Computed values

An N atom (in C6H18N3Ti; bonded to 2 C and Ti; one of 2 alike) of the adsorbed product of the step Ti(NMe2)4 → Ti(NMe2)3* + NMe2* on Co(0001) (clean surface) (1.19 nm⁻² coverage) was studied in r2SCAN on r2SCAN+rVV10 geometries (remark: the product may have lower forms), where its N Bader charge (ground state) equals -1.24 e and its range of initial-state N 1s core-level shifts among like atoms (max − min) equals 0.07 eV. Within rev-vdW-DF2, the reaction HCl* → Cl* + H* on Si-terminated NbSi2(10-12) precovered with 9.1 Cl per nm² (1.53 nm² cell) (remark: this method missed its lab check on clean surfaces' barriers; the layer has a lower arrangement that the search missed; the surface itself rearranges; counts from the reactant's rearranged layer; the search may have missed a lower arrangement of the layer; may include a further rebuilding of the surface) is found to have a transition-state level on the energy profile, with the gas-phase reactant as zero of 0.70 eV. Within hybrid DFT (HSE06), oxygen interstitial near the interface between orthorhombic Hf0.5Zr0.5O2(100) and amorphous SiO2 (5.6 Å into the orthorhombic Hf0.5Zr0.5O2 from interface 2, bonded to 2 Hf + 1 O at charge 0, bonded to 2 Hf + 1 Zr at charge -2) (remark: one site in one model) is found to have an integrated spin density in charge state 0 of 0.00 Bohr magnetons, a minimum bond length at the O atom (O–O bond), charge state 0 of 1.420 Å and a Q(O) from IAO analysis, charge state 0 of -0.39 e. substitutional Mo at the W site in a freestanding 2H-WSe2 monolayer under a compressive biaxial strain of 2% was studied in hybrid DFT (HSE06) (remark: such sites, shapes and spins missed their lab check), where its total magnetic moment (spin only) in charge state 0 equals 0.0 Bohr magnetons, its d_min(Mo–Se) in charge state 0 equals 2.50 Å, its Q_B(Mo) at q = 0 equals 1.00 e, its total magnetic moment (spin only) in charge state -1 equals 1 Bohr magnetons, its d_min(Mo–Se) in charge state -1 equals 2.48 Å and its Q_B(Mo) at q = -1 equals 1.00 e.